| compound | space group | functional | result |
|---|---|---|---|
| tetragonal PuNiK2O6 | #139 | r2SCAN+U | mean Bader charge (K) 0.85 e; mean Bader charge (Ni) 1.50 e; mean Bader charge (Pu) 2.72 e; mean Bader charge (O) -0.99 e |
| cubic Zn3Ni2Si | #227 | DFT (r2SCAN) | mean Bader charge (Ni) -0.52 e; mean Bader charge (Zn) 0.25 e; mean Bader charge (Si) 0.29 e |
| orthorhombic Y2Se5 | #63 | r2SCAN+rVV10 | mean Bader charge (Y) 1.92 e; mean Bader charge (Se) -0.77 e |
| orthorhombic Pd3SbTe | #26 | DFT (r2SCAN) | mean Bader charge (Pd) -0.23 e; mean Bader charge (Sb) 0.54 e; mean Bader charge (Te) 0.14 e |
| orthorhombic Bi2Sr3F | #62 | r2SCAN+rVV10 | mean Bader charge (Sr) 1.44 e; mean Bader charge (Bi) -1.70 e; mean Bader charge (F) -0.91 e |
| orthorhombic Pt5Sb2 | #63 | DFT (r2SCAN) | mean Bader charge (Pt) -0.37 e; mean Bader charge (Sb) 0.92 e |
| trigonal Zn2MgLaSi2 | #164 | DFT (r2SCAN) | mean Bader charge (La) 1.43 e; mean Bader charge (Mg) 1.59 e; mean Bader charge (Zn) -0.26 e; mean Bader charge (Si) -1.25 e |
| hexagonal Fe2Mg4LiH13 | #194 | DFT (r2SCAN) | mean Bader charge (Li) 0.90 e; mean Bader charge (Mg) 1.69 e; mean Bader charge (Fe) 0.06 e; mean Bader charge (H) -0.60 e |